First-principles data

| formula | space group | case | measured | functional | result |
|---|---|---|---|---|---|
| (001) epsilon-FeSi-type nickel monosilicide surface | - | 4.5 Å thick | NiSi (Pnma): work function = 4.84 eV | DFT (r2SCAN) | work function 4.82 eV |
| Hg1 Pb3 Se1 Te3 | #38 | - | - | DFT-PBEsol | shear modulus (Hill average) 17.11 GPa; Young's modulus (Hill average) 43.34 GPa; Poisson's ratio (Hill average) 0.266; longitudinal speed of sound in a polycrystal 2.533 km/s; transverse speed of sound in a polycrystal 1.429 km/s; elastic Debye temperature 149.4 K |